Computed values

We ran r²SCAN ΔSCF on r²SCAN+rVV10 geometries on a surface Co atom (bonded to 9 Co, and to 2 C of the adsorbate; 0.2 Å above the adsorbate-free surface's top heavy atom) beside intact adsorbed acetylacetone (enol) on clean (0001) surface of cobalt (adsorption density 1.19 nm⁻²) (remark: its lab check passed, but had no case like this; about the mean of a spin-split line) and found that its cobalt 2p3/2 core-electron binding energy shift (ΔCEBE) from the same level in the substrate is -0.06 eV, its initial-state Co 2p3/2 chemical shift referenced to the substrate signal is -0.24 eV and its relaxation contribution to the Co 2p3/2 chemical shift with respect to the substrate peak is 0.18 eV.

When a surface Co atom (bonded to H and 7 Si, and to B of the adsorbate; 0.4 Å below the adsorbate-free surface's top heavy atom) beside reacted B2H6 (split into B2H5 (on Co and Si) and H (on Co)) on clean CoSi2(111) with the surface stacking sequence Si/Co/Si (adsorption density 0.91 nm⁻²) is calculated with RPBE ΔSCF on r²SCAN+rVV10 geometries (remark: its lab check passed, but had no case like this; other products may be lower), the cobalt 2p3/2 core-electron binding energy shift (ΔCEBE) from the same level in the substrate is 0.02 eV.